Simulation summary

Formula & Space group & Case & Method & Remark & Result \\
\hline
monoclinic HfO$_{2}$ & P2$_{1}$/c & N$_\text{i}$-Ti$_\text{Hf}$ pair, spin state with total moment 1 μB for defect charge +2 and 0 μB for defect charge +1 & HSE06 & a lower electronic state was found; the host also self-traps holes; such barriers missed their lab check, and real ones can be far lower & Marcus capture barrier (hole capture at charge +1) 0.00 eV \\
reconstructed a-Al$_{2}$O$_{3}$ surface with OH, further modified with 0.9 HF per nm² & - & recoil ejection of AlF(OH) from the surface, COM kick to AlF(OH) along the outward normal, 2 Al-O bonds to slab, group's Al at depth 2.05 Å from topmost atom, A$_{cell}$ = 1.11 nm², T = 0 K & r2SCAN & a learned potential made the glass & mean Bader charge of the O bonded to it (before the kick) -1.67 e \\
rock-salt MgO & - & Ga$_\text{Mg}$-F$_\text{O}$ pair, charge +1, spin 1/2, about C4v symmetry, nucleus: F with 5 Mg at 1.95 to 2.21 Å, part of the defect, 2.55 Å from the atom with the most spin & DD-PBE0 on HSE06 geometries & this charge is never the stable one & isotropic ¹⁹F hyperfine coupling a 1054 MHz; axial ¹⁹F hyperfine coupling b (A∥ = a + 2b) 79.3 MHz; net spin on the atom (in its Voronoi cell) 0.095 electrons \\
LuAlSi & Cmcm & - & PBEsol & not checked against measurements & product ρλ of resistivity and mean free path (constant mean free path, along a) 12.5 ×10⁻¹⁶ Ω m²; product ρλ of resistivity and mean free path (constant mean free path, along b) 28.4 ×10⁻¹⁶ Ω m²; product ρλ of resistivity and mean free path (constant mean free path, along c) 20.4 ×10⁻¹⁶ Ω m²; product ρλ of resistivity and mean free path (constant mean free path, averaged over directions) 18.3 ×10⁻¹⁶ Ω m² \\
3C-SiC & F-43m & B on C's site next to interstitial H, 3C polytype, charge +1, spin 1/2, about C2v symmetry, nucleus: C with 4 Si at 1.88 to 1.90 Å, 3.1 Å from the atom with the most spin, mean of 2 alike & HSE06 & probably depends on the cell's size & principal ¹³C hyperfine value (smallest in size) 1.02 MHz; principal ¹³C hyperfine value (middle in size) 1.11 MHz; principal ¹³C hyperfine value (largest in size) 26.0 MHz; core-polarization part of the isotropic ¹³C hyperfine coupling -9.40 MHz \\
O_i defect in amorphous In-Ga oxide, cation ratio In:Ga = 3:1 & - & charge -1, with O bonded to In at 2.13 Å, In at 2.14 Å, In at 2.18 Å, In at 2.34 Å & r2SCAN & a learned potential made the glass & Bader charge of that O -1.21 e \\
Ag & Fm$\bar{3}$m & tensile axis ∥ [111], all other σ$_{ij}$ = 0 & RPBE & not checked against measurements; in r2SCAN an instability sets in before the peak & engineering tensile strain at the peak stress 20 % \\
Ni(CO)4 adsorbed on Ni/Si-terminated NiSi(111) precovered with 3.5 CH3 per nm² & - & 1.16 nm² cell & optB88-vdW//rev-vdW-DF2 & the same calculation in rev-vdW-DF2 missed its lab check on clean surfaces; an adsorbed state may be short-lived; it binds differently on the clean surface & change in adsorption energy from the clean surface (positive if weaker) 0.55 eV \\